Simulation summary

With DFT-r2SCAN, we obtain for the (001) Ba2AuGa surface (Amm2) a γ_surf of 0.35 J/m².
Calculations on the (011) facet of phosphoryl nitride (PON) (I212121) with DFT-r2SCAN (remark: may be polar) yield a γ_surf of 2.02 J/m².
With DFT-r2SCAN, we obtain for the (311) Zr2ReOs surface (Fm-3m) (alternative slab cut) a γ_surf of 2.94 J/m².
With DFT-PBE, we obtain for the (0001) surface of Ni2Pt6Al (P-31m) a γ_surf of 1.03 J/m².
With DFT-r2SCAN, we obtain for the (101) epsilon-hafnium(II) hydride surface (I4/mmm) a γ_surf of 1.41 J/m².
Calculations on the (001) surface of Ra3ScPo2S3 (Fmm2) with r²SCAN+rVV10 yield a γ_surf of 0.35 J/m².
Calculations on the (110) Ruddlesden-Popper Sr2HfO4 surface (I4/mmm) with DFT-r2SCAN yield a γ_surf of 1.07 J/m².
Calculations on the (110) Ba2PdBi surface (Fm-3m) with DFT-r2SCAN yield a γ_surf of 0.18 J/m².
With r²SCAN+rVV10, we obtain for the (101) surface of Rb3TlAs2 (Ibam) a γ_surf of 0.34 J/m².
With r²SCAN+rVV10, we obtain for the (0001) BaGaSiH surface (P3m1) (remark: may be polar) a γ_surf of 0.91 J/m².
Calculations on the (110) NaLiPtSn surface (F-43m) with DFT-r2SCAN yield a γ_surf of 0.44 J/m².
With DFT-r2SCAN, we obtain for the (111) AuBe surface (Pm-3m) a γ_surf of 1.15 J/m².
Calculations on the (101) surface of OsN2 (Pnnm) with DFT-r2SCAN yield a γ_surf of 1.59 J/m².
With r²SCAN+rVV10, we obtain for the (001) CsIrPtSb2 surface (I-4m2) (alternative slab cut) a γ_surf of 0.55 J/m².
With DFT-r2SCAN, we obtain for the (331) surface of BaPaIr2 (Fm-3m) a γ_surf of 0.11 J/m².
Calculations on the (111) surface of Sr2ZnSi2O7 (P-421m) with DFT-r2SCAN yield a γ_surf of 1.26 J/m².
Calculations on the (001) ThAuAs surface (Pnma) with r²SCAN+rVV10 yield a γ_surf of 1.00 J/m².
With DFT-PBE, we obtain for the (001) VCr surface (P4/nmm) (nonmagnetic calculation) a γ_surf of 3.04 J/m².
Calculations on the (112) Pt5PbP surface (P4/mmm) with DFT-r2SCAN yield a γ_surf of 1.04 J/m².
Calculations on the (110) alpha-PbO2-type magnesium difluoride surface with DFT-r2SCAN yield a γ_surf of 0.81 J/m².
Calculations on the (010) surface of Hf2Ga3Sb (Cmcm) with DFT-r2SCAN yield a γ_surf of 0.71 J/m².
With DFT-PBE, we obtain for the (110) BaAl4 surface (I4/mmm) a γ_surf of 0.86 J/m².
Calculations on the (100) LaPdBi surface (F-43m) with DFT-r2SCAN yield a γ_surf of 0.82 J/m².
With r²SCAN+rVV10, we obtain for the (001) LuAcSi surface (I4/mmm) a γ_surf of 0.70 J/m².